Computed values

When ZnAl2Se4 (P-42m) is calculated with HSE06+BSE, the RI at 589 nm (incl. excitons) is 2.756. When BeHg3S2Se2 (Fmm2) (+2% biaxial strain in the (001) plane, other dimensions held) is calculated with r2SCAN, the lowest q = 0 optical phonon frequency ν_opt (minus sign if imaginary) is 22.43 cm-1. When orthorhombic V₅Pd (Cmmm) (-2.25% uniaxial strain along [001]) is calculated with HSE06 (remark: without LO-TO splitting), the highest-frequency Γ mode without LO–TO splitting is 306 cm-1. We ran PBEsol on tetragonal CaMg₂Ag₄ (I4/mmm) (remark: doubtful) and found that its D(E) averaged from about 0.2 eV below to about 0.2 eV above E_F is 0.344 states/eV per atom. When cubic MgHfPtZn (F4̄3m) is calculated with r2SCAN, the D(E) averaged from about 0.2 eV below to about 0.2 eV above E_F is 0.426 states/eV per atom, the mean carrier speed at the Fermi energy is 4.558 10⁵ m/s, the isotropically averaged Drude plasma energy is 3.917 eV and the directionally averaged resistivity–mean free path product is 15.29 10⁻¹⁶ Ω m². When chalcopyrite silver aluminium sulfide (I4̄2d) (-1.2% biaxial strain in the (110) plane) is calculated with r2SCAN (remark: without LO-TO splitting), the highest-frequency Γ mode without LO–TO splitting is 453 cm-1. We ran PET-MAD-S 1.6 (machine-learned potential) on hexagonal AgCu₆Si (P6̄m2) and found that its lowest q = 0 optical phonon frequency ν_opt (minus sign if imaginary) is 71.29 cm-1. We ran PBEsol on rhombohedral ordered Mg₀.₅Zn₀.₅O (R3m) (at 4 GPa) and found that its low-frequency dielectric constant is 7.4. In the lab, CoF3 (R-3c) shows an ordered moment of 4.4 μB (rhombohedral VF3 type, for Co, neutron diffraction). When CoF3 (R-3c) is calculated with PBEsol+SOC, the maximum spin magnetic moment on a single atom is 2.354 μB and the highest atom-resolved orbital moment m_L in absolute value is 0.191 μB. We ran HSE03 on MgCd2InPd6Si2 (R3m) and found that its mean atomic volume is 16.5 Å³/atom. When BP (phase not stated) is measured, the band gap is 2.1 eV (approximate value). When wurtzite boron phosphide is calculated with WC, the computed band gap is 0.90 eV. We ran vdW-DF-C09 on orthorhombic Sr₂Zn₄AlGaGe₂ (Amm2) and found that its D(E) averaged from about 0.2 eV below to about 0.2 eV above E_F is 0.222 states/eV per atom.